Calculated properties

An ordered monolayer of the amine C8H19N (R-NH2 → RNH2*, R = octyl) on bare Rh(111) substrate (molecular coverage 4.6 nm⁻², 2 per periodic cell) was studied in r²SCAN+rVV10 on rev-vdW-DF2 geometries (remark: not checked against measurements), where its reaction energy per molecule relative to the uncoated surface and gas-phase molecules (negative = favorable) equals -1.74 eV and its work function of the unfunctionalized surface equals 5.25 eV.
Within TASK, an interfacial N dangling bond backed by two Si and one Ga, with F added, in Si$_{3}$N$_{4}$ on the polar faces of Al$_{0.25}$Ga$_{0.75}$N (d = 1.4 Å into a-Si$_{3}$N$_{4}$ from the metal-polar (0001) Al$_{0.25}$Ga$_{0.75}$N interface (#1)) (remark: one site in one model; a lower structure may be missing; the passivant doesn't stay bonded at the defect; the defect moves or rebonds away from this site; the same calculation in HSE06 missed its lab check) is found to have a thermodynamic charge-state transition energy (-1/-2) from the valence band top of Al$_{0.25}$Ga$_{0.75}$N of 2.31 eV.
Within r2SCAN, an In atom (with a share of the trapped electrons; neighbours O at 2.08, 2.08 and 2.15 Å; nearest metal In at 2.97 Å; 2.36 Å from the defect) at an O vacancy holding one H (charge -1; as H on metal; the missing O was bonded to 4 In; nearest metals In at 1.7 Å, In at 2.4 Å, In at 2.4 Å, In at 2.8 Å and Zn at 3.4 Å) in indium zinc oxide (amorphous, 5 In per 1 Zn) (remark: not checked against measurements; a learned potential made the glass; metals trap two of the electrons, and in HSE06 such forms are almost never as stable as charge +1; without the cell's charged background, about 0.2 eV higher per unit of positive charge; with the core hole its sign may differ) is found to have an In 1s binding energy shift in the initial-state approximation, relative to the In mean in the pristine film of 0.31 eV and an initial-state ΔBE(In 1s) vs. the same atom without the defect of 0.46 eV.
Within r²SCAN ΔSCF on r²SCAN+rVV10 geometries, a B atom (bonded to 4 H and B; 1.8 Å above the adsorbate-free surface's top heavy atom) of intact adsorbed B2H6 on surface-fluorinated monoclinic HfO$_{2}$(001) bearing 7.6 bridging fluorine atoms per square nanometer (coverage 0.95 × 10¹⁴ cm⁻²) (remark: not checked against measurements; one of several forms of this termination; the surface is metastable, as it has a lower form; at best metastable, as a reacted form is lower) is found to have a B 1s binding energy minus that of B bonded to 4 H and B in gaseous B$_{2}$H$_{6}$ of -0.35 eV, an initial-state B 1s binding energy shift with respect to B bound to 4 H and another B in gaseous B$_{2}$H$_{6}$ of 1.09 eV and a B 1s BE shift due to final-state effects (ref. B bound to 4 H and B in B$_{2}$H$_{6}$ vapour) of -1.44 eV.
Within HSE06//r²SCAN+rVV10, initially unpassivated InP(110) with chlorine adsorbed to an areal density of 10.9 atoms/nm² (1.47 nm² surface cell) (remark: a rebuilt layer, which a real surface needn't reach; r2SCAN+rVV10 missed its lab check on level shifts) is found to have a vacuum potential energy step change from the unmodified surface, relative to the deep-slab potential of 1.34 eV.
The cadmium–germanium complex (Cd$_\text{Ga}$–Ge$_\text{Ga}$) in wurtzite GaN (P6$_{3}$mc) (charge +1, spin 1/2, about C1 symmetry, nucleus: Ga with 4 N at 1.93 to 1.97 Å, 5.16 Å from the atom with the most spin) was studied in PBEsol on HSE06 geometries (remark: the isotropic part lacks core polarization), where its isotropic hyperfine parameter a(⁶⁹Ga) equals -14.2 MHz and its ⁶⁹Ga anisotropic hyperfine parameter b (A∥ = a + 2b) equals 2.78 MHz.
The etch step *ZnF + HF(g) → *ZnF-F + H (on 1 O), where F is shared with Zn and Zn (HF splitting its H-F bond) on fluorinated wz-ZnO(10$\bar{1}$0), 11.9 F/nm² (initial Zn coordination: O at 1.88, O at 1.93, O at 1.99, F at 2.05 Å, lateral cell area 1.34 nm²) was studied in HSE06-D3(BJ)//r²SCAN+rVV10 (remark: the saddle covers only a later part of the step; the surface is metastable, as it has a lower form), where its computed E$_{gap}$ (thin slab, incl. surface states, TS) equals 2.98 eV.
Within HSE06 on r²SCAN geometries, an O atom (bonded to 1 Ga and 3 Zn; 3.65 Å from the defect) at an O vacancy holding one H (charge +1; as H on metal; the missing O was bonded to 1 Ga and 2 Zn; nearest metals Zn at 1.8 Å, Ga at 1.8 Å, Ga at 2.8 Å, Zn at 2.9 Å and Zn at 3.4 Å) in a-In–Ga–Zn–O with cation ratio In:Ga:Zn = 1:3:6 (remark: such values missed their lab check; a learned potential made the glass) is found to have a nuclear quadrupole coupling constant C_Q of ¹⁷O of 5.77 MHz.
Within rev-vdW-DF2, the band of the Hf-O stretch of O bonded to Hf and three La (mixed with the skeletal bend at La bonded to eight O; one mode per cell) at the reacting site after the step O-HfCl3* + H2O → O-HfCl2(OH)* + HCl (earlier: HfCl4 binds at O-H and loses Cl as HCl) on La$_{2}$O$_{3}$(0001) (hexagonal, hydroxylated, 10.0 OH/nm²) (cell area 1.2 nm²) (remark: not checked against measurements; one of several forms of this termination; the product may have lower forms) is found to have an out-of-plane IR intensity per cell of 4.6 km/mol.
Within r²SCAN+rVV10, an O-vacancy defect close to the Al$_{2}$O$_{3}$ (amorphous)/SnO(001) heterointerface (distance from interface 1 into the SnO: 2.7 Å) (remark: one site in one model; one charge is only metastable; includes a wider rearrangement of the stack; the same calculation in HSE06 missed its lab check) is found to have a thermodynamic charge-state transition energy (+1/0) from the valence band top of SnO of 0.63 eV.
The aluminum–vacancy complex (Al$_\text{Sc}$–V$_\text{O}$) in bixbyite Sc$_{2}$O$_{3}$ (charge +2, on the Sc site with 6 O at 2.08 to 2.16 Å, atom: O with 1 Al at 1.92 Å and 3 Sc at 2.07 to 2.27 Å, 1.9 Å from the defect) was studied in r²SCAN ΔSCF (remark: such values missed their lab check), where its O 1s binding energy shift with respect to the pristine bulk equals 0.73 eV, its O 1s initial-state CLS vs. defect-free bulk equals 0.63 eV and its final-state contribution to the O 1s core-level shift relative to the perfect crystal equals 0.10 eV.
An O atom (bonded to 2 Ga and 1 Zn; 3.29 Å from the defect) at interstitial H (charge -1; as H on metal; nearest metals Ga at 1.6 Å, Zn at 1.8 Å, Ga at 2.8 Å, Ga at 2.9 Å and Ga at 3.0 Å) in a-In–Ga–Zn–O with cation ratio In:Ga:Zn = 1:4:1 was studied in LAK on r²SCAN geometries (remark: such values missed their lab check; a learned potential made the glass; usually not the lowest form at this charge), where its nuclear quadrupole coupling constant C_Q of ¹⁷O equals 4.57 MHz.
AlMe2(OiPr) adsorbed on α-cristobalite SiO2(101) with 4.9 F per nm² (adsorbed without dissociation, 0.61/nm²) was studied in r²SCAN+rVV10, where its energy cost of deforming the surface to its adsorbed geometry equals 3.44 eV, its E$_{def}$(adsorbate) equals 0.90 eV, its interaction energy between the deformed adsorbate and the deformed surface equals -5.72 eV and its E$_{ads}$,nl (nonlocal dispersion part of the adsorption energy) equals -0.48 eV.
The silicon–vacancy complex (Si$_\text{Ga}$–V$_\text{Ga}$) in zinc blende GaAs (charge 0, spin 1, about C1 symmetry, nucleus: As with 3 Ga at 2.44 to 2.46 Å, 3.91 Å from the atom with the most spin) was studied in r²SCAN on HSE06 geometries (remark: the ground state is unsure; the isotropic part lacks core polarization; in a test radical the isotropic part was over 25% off the all-electron value), where its isotropic part of the ⁷⁵As hyperfine interaction equals 162 MHz and its ⁷⁵As anisotropic hyperfine constant b (A∥ = a + 2b) equals 71.7 MHz.
Molybdenum-site germanium in Mo$_{3}$Si (Pm$\bar{3}$n) was studied in r2SCAN, where its q$_{Bader}$(Ge) equals -0.12 e, its local magnetic moment on Ge equals 0 μB, its relaxation volume ΔV$_{rel}$ equals 1.4 Å^3, its d$_{min}$(Ge-Mo) equals 2.40 Å and its d$_{min}$(Ge-Si) equals 2.74 Å.
The arsenic–antimony complex (As$_\text{Si}$–Sb$_\text{Si}$) in diamond cubic Si (net spin moment: 1 μB for charge +1, 0 μB for charge 0) was studied in HISS (remark: it has rearranged away from the named sites; the pair isn't bound at some charges; one vibration describes it poorly; such values missed their lab check), where its Huang–Rhys factor for lattice relaxation after the charge-state change 0 → +1, evaluated in charge state +1 equals 58, its ħω_eff, charge state q = +1, along the +1/0 configuration coordinate equals 13 meV, its ħω_eff, charge state q = 0, along the +1/0 configuration coordinate equals 14 meV and its PL band width W(0 K) for hole capture by the 0 state equals 0.16 eV.
An Al atom (bonded to 3 Cl, and to 3 W of the surface) of intact adsorbed AlCl3 on bare W(110) (coverage 0.88 per nm²) was studied in r²SCAN ΔSCF on r²SCAN+rVV10 geometries (remark: not checked against measurements; at best metastable, as a reacted form is lower), where its XPS chemical shift of Al 2p3/2 vs. Al bonded to 3 Cl in AlCl$_{3}$(g) (adsorbate-free surface work function added) equals -3.90 eV, its Al 2p3/2 binding-energy shift excluding final-state relaxation, with the pre-adsorption surface work function added (reference: Al bonded to 3 Cl in gas-phase AlCl$_{3}$) equals -0.96 eV and its final-state (FS) term of the Al 2p3/2 CLS (ref. Al bound to 3 Cl in AlCl$_{3}$ gas, adsorbate-free surface WF added) equals -2.94 eV.
Within r2SCAN, an extra Ni atom in amorphous Ta3N5 (charge +2, mean over cells) (remark: not checked against measurements; a learned potential made the glass; a lower path may be missing) is found to have an E$_{m}$ for migration 10 Å away from the lowest-energy site of 2.36 eV.
Within PBEsol on r²SCAN geometries, V migration by the vacancy mechanism in ZrB2 (P6/mmm) (on Zr's site, paired with a vacancy of Zr) (remark: the same calculation in r2SCAN missed its lab check; may not be converged with the cell's size) is found to have a diffusion activation energy at constant vacancy concentration of 5.40 eV.
the reaction Ir(Me-amd)(CO)2* → Ir(CH3NC(CH3)NCH2)(CO)2* + H* on Ir(111) precovered with 1.9 Me-amd per nm² (1.61 nm² cell, Me-amd: N,N'-dimethylacetamidinate) was studied in rev-vdW-DF2, where its d(C–H) at the transition state for the bond being cleaved equals 1.74 Å, its abs(ν$_{imag}$) at the TS, rigid slab equals 253 1/cm, its net QTAIM charge on the adsorbate in the transition state equals -0.55 e and its ZPE(TS) − ZPE(reactant state) equals -0.14 eV.
Fe (Im-3m) (in shear on (112) along [11-1], other stresses relaxed) was studied in PBEsol (remark: past the first instability in PBEsol), where its minimum acoustic wave modulus ρv_min² (24.5% shear strain) equals -1.1 GPa, its minimum acoustic wave modulus ρv_min² (28% shear strain) equals -13.4 GPa and its minimum acoustic wave modulus ρv_min² (31.5% shear strain) equals -24.5 GPa.
Within harmonic transition-state theory on r²SCAN+rVV10//rev-vdW-DF2, the reaction Si3H8* → SiH3SiH2* + SiH3* on Si-terminated PtSi(011) (axes b < a < c) precovered with 3.8 CH3 per nm² (surface cell area 1.58 nm²) (remark: the same calculation in rev-vdW-DF2 missed its lab check on clean surfaces' barriers) is found to have a log10(k$_{1}$/s⁻¹), forward step, T = 200 °C of 6.3, a log10(k$_{1}$/s⁻¹), forward step, T = 300 °C of 7.3, a log10(k$_{1}$/s⁻¹), forward step, T = 400 °C of 7.9, a 300 °C reverse rate constant per site at unit coverages, log10(k/s⁻¹) of -7.3 and a log10(s$_{r}$) at 300 °C, with s$_{r}$ the reactive sticking coefficient without blocking by the layer of -4.7.
An O atom (bonded to C; one of 2 alike) of intact adsorbed Mo(CO)6 on adsorbate-free Ta(110) (coverage 0.81 × 10¹⁴ cm⁻²) was studied in r²SCAN ΔSCF on r²SCAN+rVV10 geometries (remark: not checked against measurements; a charge-transfer final state, so the main line may lie higher), where its O 1s XPS chemical shift (work function of the adsorbate-free surface added) from O bound to C in gas-phase molybdenum hexacarbonyl equals -2.58 eV and its final-state (screening) part of the O 1s shift (relative to O bonded to C in gaseous hexacarbonylmolybdenum, after adding the adsorbate-free surface's work function) equals -2.20 eV.
Within rev-vdW-DF2, TaBr$_{5}$(g) + 9/2 SiH$_{2}$Cl$_{2}$(g) -> TaSi$_{2}$(s) + 5/2 SiBr$_{2}$(g) + 9 HCl(g) (remark: this method missed its lab check, putting depositions too far uphill) is found to have an electronic energy of reaction of 8.73 eV, a free energy of reaction, ΔG$_{r}$, at 200 °C and a partial pressure of 1 bar for each gas of 4.65 eV, a free energy of reaction, ΔG$_{r}$, at 300 °C and a partial pressure of 1 bar for each gas of 3.85 eV and a free energy of reaction, ΔG$_{r}$, at 400 °C and a partial pressure of 1 bar for each gas of 3.06 eV.